Calculated properties

PdCoB [Fmmm, orthorhombic] by SCAN (remark: doubtful) -> average volume per atom 10.4 Å3/atom